Computed values

- gaseous MoCp2Cl2, name: dichlorobis(cyclopentadienyl)molybdenum: ωB97M-V without VV10//ωB97X-D3(BJ) (remark: not checked against measurements) mean static electronic polarizability 24.6 Å³
- near-interfacial V_O center in the SiO<sub>2</sub> (amorphous)/β-Ga<sub>2</sub>O<sub>3</sub>(010) stack, 0.8 Å into the β-Ga2O3 from interface 1, total charge +1, reaction: H in the O vacancy → the vacancy + H on a nearby anion: r2SCAN + harmonic transition-state theory (remark: one path at one site in one model; an end point may not be fully relaxed; the products have a lower arrangement; only H's modes are counted; no tunnelling; not checked against measurements) kinetic isotope effect on the reverse rate, hydrogen over deuterium (at 125 °C) 4.3, kinetic isotope effect on the reverse rate, hydrogen over deuterium (at 400 °C) 2.5
- O-deficient site (V_O) with 2 H added, close to the a-SiO<sub>2</sub>/a-InGaZnO<sub>4</sub> interface, 1.3 angstroms inside the InGaZnO<sub>4</sub> (amorphous) from interface 1: HISS (remark: one site in one model; a lower structure may be missing; the passivant doesn't stay bonded at the defect; includes a wider rearrangement of the stack; an unsure charge correction; not checked against measurements) binding energy (positive if bound) relative to 2 free H atoms (Fermi level at the VBM of amorphous InGaZnO4) 11.71 eV, binding energy (positive if bound) relative to 2 free H atoms (Fermi level at mid-gap of amorphous InGaZnO4) 8.16 eV
- the gas-phase dissociative ionization e⁻ + C2H3 → CH2C + H⁺ + 2 e⁻, parent molecule: vinyl radical: CCSD(T)//ωB97X-D3(BJ) (remark: not checked against measurements) thermochemical threshold energy at 0 K 16.94 eV
- reaction Mo(CH2CHCH2)4(g) + NH3(g) → Mo(s) + 11/3 CH3CHCH2(g) + HCN(g): rev-vdW-DF2 (remark: this method missed its lab check, putting depositions too far uphill) electronic reaction energy 0.16 eV, reaction free energy with each gas at 1 bar (200 °C) -2.72 eV, reaction free energy with each gas at 1 bar (300 °C) -3.28 eV, reaction free energy with each gas at 1 bar (400 °C) -3.82 eV
- ZrO<sub>2</sub>(-111) (monoclinic, clean surface), Cl atom (in Cl3Si; bonded to Si) of reacted SiCl4 (split into Cl3Si (on O and Zr) and Cl (on Zr)), surface concentration Γ = 0.75 nm⁻²: HSE06 ΔSCF on r2SCAN+rVV10 geometries (remark: not checked against measurements; other products may be lower) core-level Cl 2p3/2 binding-energy shift (relative to Cl bonded to Si in gaseous SiCl4) -1.02 eV
- the reaction Al(C2H5)3F* → Al(C2H5)2F* + C2H5* on Al-terminated Al3Ta(110): harmonic transition-state theory on optB88-vdW//rev-vdW-DF2 (remark: the same calculation in rev-vdW-DF2 missed its lab check on barriers) log10 of the forward rate constant in s⁻¹ (200 °C) 7.2, log10 of the forward rate constant in s⁻¹ (300 °C) 8.3, log10 of the forward rate constant in s⁻¹ (400 °C) 9.0, log10 of the backward rate constant in s⁻¹ (300 °C, per site at unit coverages) 6.0
- amorphous phase of In-Ga-Zn-O with 3:2:1 cation stoichiometry, O atom (neighbours Ga at 1.84 Å (which has 3 O), Zn at 1.93 Å (4 O), In at 2.15 Å (5 O); 3.18 Å from the defect) at an O vacancy (charge +1; the missing O was bonded to 2 In, 1 Ga and 1 Zn; nearest metals Ga at 2.0 Å, Zn at 2.5 Å, In at 2.7 Å, In at 3.1 Å and In at 3.6 Å): HSE06 on r2SCAN geometries (remark: not checked against measurements; a learned potential made the glass; it may ionize in a larger cell; this form is never the stable one in HSE06) isotropic ¹⁷O hyperfine coupling -74.7 MHz, principal ¹⁷O hyperfine value (smallest in size) -65.7 MHz, principal ¹⁷O hyperfine value (middle in size) -66.3 MHz, principal ¹⁷O hyperfine value (largest in size) -92.2 MHz
- cubic Y2O3 (Ia-3), vacancy of O next to a vacancy of O, charge -1, spin 1/2, about C2 symmetry, nucleus: Y with 5 O at 2.23 to 2.33 Å, 3.56 Å from the atom with the most spin, mean of 2 alike: r2SCAN on HSE06 geometries (remark: hardly checked against measurements for such a metal; the orbital term is left out, and may be large; the isotropic part lacks core polarization) isotropic ⁸⁹Y hyperfine coupling a 3.99 MHz, axial ⁸⁹Y hyperfine coupling b (A∥ = a + 2b) 0.62 MHz
- the reaction CH3CCH2* → CH3CCH* + H* on Al-terminated Al3Ti(110): harmonic transition-state theory on optB88-vdW//rev-vdW-DF2 (remark: the same calculation in rev-vdW-DF2 missed its lab check on barriers) log10 of the forward rate constant in s⁻¹ (200 °C) 8.7, log10 of the forward rate constant in s⁻¹ (300 °C) 9.4, log10 of the forward rate constant in s⁻¹ (400 °C) 9.9, log10 of the backward rate constant in s⁻¹ (300 °C, per site at unit coverages) 7.5
- monoclinic InGaZnO<sub>4</sub> (P2/m), Zn<sub>Ga</sub>–Zn<sub>Ga</sub>, Ga and Zn ordered in rows, charge -1, spin 1/2, about Cs symmetry, nucleus: O with 3 Zn at 2.00 to 2.04 Å, with the most spin: HSE06 hybrid DFT principal ¹⁷O hyperfine value (smallest in size) 68.9 MHz, principal ¹⁷O hyperfine value (middle in size) 69.1 MHz, principal ¹⁷O hyperfine value (largest in size) -298 MHz, core-polarization part of the isotropic ¹⁷O hyperfine coupling 106 MHz
- gaseous Si(iPr)Cl3, name: trichloro(isopropyl)silane: ωB97X-D3(BJ) Si-C distance (center to ligand) 1.853 Å, Si-Cl distance (center to ligand) 2.038 Å, C-Si-Cl angle 111 degrees, Cl-Si-Cl angle 108 degrees
- the reaction BH3* → BH2* + H* on Ru(0001) precovered with 2.5 acac per nm², 1.59 nm² cell, acac: acetylacetonate: rev-vdW-DF2 (remark: this method missed its lab check on clean surfaces' barriers; any barrier to entering the layer is left out; the top lies below the separated reactants or products) energy of the transition state relative to the gas-phase reactant -2.62 eV
- amorphous SiO<sub>2</sub> after drying, with exposed, strained Si and a free OH coverage of 1.4 per nm², reaction HfCp(NMe2)3 → Hf(C5H5)(NMe2)2* + NMe2* (opening one of the surface's Si-O bonds; HfCp(NMe2)3 = (cyclopentadienyl)tris(dimethylamido)hafnium), A = 1.45 nm² per cell: rev-vdW-DF2//r2SCAN+rVV10 (remark: r2SCAN+rVV10 missed its lab check on barriers; a lower path may exist; an unconfirmed saddle; one patch of a glass that a learned potential made; the adsorbed molecule has a nearly broken bond; the slab has a lower form) activation barrier (from the adsorbed state) 1.24 eV
- hydroxylated monoclinic HfO2(-111), with 2.3 terminal OH and 2.3 bridging OH per nm², band of the bend of OH bonded to two Hf (the lower in wavenumber of 2 such; one mode per cell) at the reacting site before the step OH* + CF3COOH → O2CCF3* + H2O, 1.3 nm² cell: r2SCAN+rVV10 (remark: not checked against measurements) infrared intensity (per cell, field normal to the surface) 35 km/mol
- amorphous indium zinc oxide with an atomic In:Zn ratio of 1:3, In atom (bonded to 5 O; 3.42 Å from the defect) at interstitial H (charge -1; as H on metal; nearest metals Zn at 1.6 Å, Zn at 1.8 Å, Zn at 1.8 Å, Zn at 2.5 Å and Zn at 3.3 Å): r2SCAN meta-GGA (remark: such values missed their lab check, which had only other elements; a learned potential made the glass; usually not the lowest form at this charge; the sign means little, as η is near 1) quadrupole coupling C_Q of ¹¹⁵In -255 MHz, field-gradient asymmetry η 0.97